Computed values

indium monotelluride (InTe) (Fm3̄m, #225), at a pressure of 1 GPa / DFT (PBE) / density of states within about 0.2 eV of the Fermi level 0.489 states/eV per atom
W₆CoCu (Pm3̄, #200) / WC (remark: doubtful: the average over energy may be far from the value at the Fermi level itself, and can even change the other way) / density of states within about 0.2 eV of the Fermi level 1.041 states/eV per atom
ordered K₀.₅Na₁.₅Ga₃ (I4mm, #107) / TPSS / density of states within about 0.2 eV of the Fermi level 0.060 states/eV per atom
ordered NiP₀.₅As₀.₅ (C2/m, #12) / r2SCAN meta-GGA / density of states within about 0.2 eV of the Fermi level 0.400 states/eV per atom
ScGaAl₂Sb₄ (P4/mmm, #123) / r2SCAN meta-GGA / density of states within about 0.2 eV of the Fermi level 0.458 states/eV per atom / shear modulus (Hill average) 18.54 GPa / Young's modulus (Hill average) 50.59 GPa / elastic constant C11 100.2 GPa / elastic constant C12 69.10 GPa / elastic constant C13 35.30 GPa
chromium metal (Cr) (Im3̄m, #229) / PW91 (remark: doubtful) / density of states within about 0.2 eV of the Fermi level 0.714 states/eV per atom / mean Fermi velocity 5.209 10⁵ m/s
L12-ordered Cu₃Ag, (001) in-plane biaxial strain of +1% / TPSS / density of states within about 0.2 eV of the Fermi level 0.277 states/eV per atom / energy relative to the unstrained cell 0.401 meV/atom / mean in-plane stress, positive in tension 1.116 GPa
CdCoO₂ (R3m, #160) / r2SCAN meta-GGA (remark: not the ground state; doubtful) / density of states within about 0.2 eV of the Fermi level 0.134 states/eV per atom / spin polarisation near the Fermi level -83.84 %
NiNbSi2 (Pmmm) / DFT-LDA / density of states within about 0.2 eV of the Fermi level 0.505 states/eV per atom / mean Fermi velocity 4.214 10⁵ m/s
Cd₂BiPTe₆ (P31m, #157) / MS2 / density of states within about 0.2 eV of the Fermi level 0.429 states/eV per atom
Ru3Pt (Imm2) / DFT-LDA / density of states within about 0.2 eV of the Fermi level 1.057 states/eV per atom / mean Fermi velocity 3.983 10⁵ m/s
Cs₂AuO₄ (I4/mmm, #139) / DFT (PBE) / density of states within about 0.2 eV of the Fermi level 1.741 states/eV per atom
Pt₃Al₄ (C2/m, #12) / DFT (PBEsol) / density of states within about 0.2 eV of the Fermi level 0.213 states/eV per atom
C15 NbCr2 (Fd-3m), -2% biaxial strain in the (111) plane / LDA (VWN) / density of states within about 0.2 eV of the Fermi level 1.091 states/eV per atom
PrHg₂ (P6/mmm, #191) / DFT (PBE) (remark: not the ground state; doubtful) / density of states within about 0.2 eV of the Fermi level 2.950 states/eV per atom / mean Fermi velocity 0.967 10⁵ m/s / spin polarisation near the Fermi level 84.30 %
HfTi₂N₃ (P3̄m1, #164) / optB88-vdW / density of states within about 0.2 eV of the Fermi level 0.361 states/eV per atom